According to HSE06 on r2SCAN geometries, an In atom (bonded to 6 O at 2.11 to 2.29 Å) in amorphous InGaZnO_x (In/Ga/Zn molar ratio 4/1/1) (non-defective cell, melt-quench realization 2) (remark: such values missed their lab check, which had only other elements; a learned potential made the glass) has a quadrupole coupling C_Q of ¹¹⁵In of -128 MHz.